crystal, system, theory, remark, E_seg at the most stable site vs. the same site type in bulk NiSi (negative if bound) [eV]
P substituting for Si at the (111) twin boundary in MnP-type NiSi, 0.88 solute atoms per nm², DFT-PBEsol, not checked against measurements, -0.38